Calculated properties

## Ni7Si4 (P-6m2)
WC results
formation enthalpy: -0.5 eV/atom

## FeMn3PtNi3 (P-4m2)
PET-OMat-S (machine-learned potential) results
formation enthalpy: -0.1 eV/atom

## TiMoCo4 (R-3m)
r2SCAN meta-GGA results
remark: doubtful
formation enthalpy: -0.1 eV/atom

## HfWO4 (Pc)
r2SCAN meta-GGA results
remark: doubtful: it includes the strain energy of another functional's geometry
formation enthalpy: -2.8 eV/atom

## Si2O3 (Cmcm)
DFT-LDA results
formation enthalpy: -2.3 eV/atom

## GeScInTe4 (I-4m2)
DFT-LDA results
formation enthalpy: -0.5 eV/atom

## TaWAl4 (Cmmm)
PET-OMAD-S (machine-learned potential) results
formation enthalpy: 0.0 eV/atom

## ordered Al1.5Ga0.5NAs (Fmm2)
PET-OMAD-S (machine-learned potential) results
formation enthalpy: -0.5 eV/atom

## ZrTaTi2Si4 (Pmmm)
DFT (PBE) results
formation enthalpy: -0.5 eV/atom

## ordered Mg0.25Cd0.25Zn0.5O (Pm)
AM05 results
remark: doubtful: it includes the strain energy of another functional's geometry
formation enthalpy: -1.5 eV/atom

## ordered Mg0.5Zn0.5SnO3 (R3)
vdW-DF-cx results
remark: doubtful: it includes the strain energy of another functional's geometry
formation enthalpy: -1.9 eV/atom

## CdF2 (P42/mnm)
PET-MAD-S 1.6 (machine-learned potential) results
formation enthalpy: -2.5 eV/atom
measured: CdF2 (C1 (fluorite), Fm-3m): formation enthalpy = -700.4 kJ/mol (298.15 K)

## Mg3Pb5O8 (Imm2)
vdW-DF-C09 results
remark: doubtful: it relaxed to a cell whose proportions differ from the given one's by over 8%
formation enthalpy: -1.6 eV/atom

## SnPbTeSe (Cm)
DFT (PBE) results
formation enthalpy: -0.4 eV/atom

## CaAl2HfO6 (I-42m)
WC results
remark: doubtful: it includes the strain energy of another functional's geometry
formation enthalpy: -3.2 eV/atom

## La2Fe3AuSi4 (P-4m2)
DFT-LDA results
remark: not the ground state
formation enthalpy: -0.7 eV/atom